monoclinic zirconia (P2_1/c, monoclinic), C dopant on an O site, charge +2, spin 1, on the O site with 3 Zr at a mean 2.09 Å, about C1 symmetry, nucleus: Zr with 6 O at 2.03 to 2.19 Å and 1 C at 2.40 Å, 2.4 Å from the atom with the most spin by PBEsol on HSE06 geometries (remark: this charge is never the stable one; the ground state is unsure; the isotropic part is numerically unsure by about 3 MHz; the isotropic part lacks core polarization) → isotropic ⁹¹Zr hyperfine coupling a 7.86 MHz